{"compound": "Cs₂SiBrI₅", "space_group": "I4mm, No. 107", "method": "vdW-DF", "effective mass of electrons [m_0]": 0.34}
{"compound": "Hf₂CTa", "space_group": "Imm2, No. 44", "method": "r2SCAN", "ΔEf [eV per atom]": -0.16}
{"compound": "CaPbSn₂O₆", "space_group": "Amm2, No. 38", "system": "at 8 GPa", "method": "PBE", "V/N [Å³/atom]": 12.9}
{"compound": "Mg₂ZnO₃", "space_group": "Immm, No. 71", "method": "PBE", "ΔEf [eV per atom]": -2.22}
{"compound": "LaTaCl₈", "space_group": "P2, No. 3", "method": "PBE+D3(BJ)", "crystallographic density Dx [g cm⁻³]": 3.436, "mean nearest-neighbor separation [Å]": 2.427, "a [Å]": 5.958, "cell length b [Å]": 7.706, "unit-cell edge length c [Å]": 6.366, "lattice angle β of the conventional cell [deg]": 93.75}
{"compound": "Sn₂SiGe₃", "space_group": "Imm2, No. 44", "system": "-0.5% biaxial strain in the (001) plane", "method": "PBEsol", "a [Å]": 4.150, "cell length b [Å]": 4.170, "unit-cell edge length c [Å]": 17.94, "crystallographic density Dx [g cm⁻³]": 5.171, "mean nearest-neighbor separation [Å]": 2.515, "minimum first-shell distance around Ge [Å]": 2.455}
{"compound": "SnWO₅", "space_group": "Cc, No. 9", "system": "at 4 GPa", "method": "r2SCAN", "a [Å]": 12.93, "cell length b [Å]": 4.791, "unit-cell edge length c [Å]": 5.476, "crystallographic density Dx [g cm⁻³]": 7.787, "mean nearest-neighbor separation [Å]": 1.869, "minimum first-shell distance around Sn [Å]": 1.937}
{"compound": "HfWC", "space_group": "P3m1", "method": "PBEsol", "remark": "without LO-TO splitting", "highest Γ-point phonon frequency [cm⁻¹]": 654}